Ag1 Au3 La1 Li3 (Cm) / PBEsol / density of states within about 0.4 eV of the Fermi energy: 0.392 states/eV per atom / energy relative to the composition-weighted average of Li3LaAg4 and Li3LaAu4 in their R-3m forms: -25.01 meV per atom
CrAlF6 (R-3), (11-20) surface, 12.4 Å film / HSE06 / calculated band gap E_g: 4.45 eV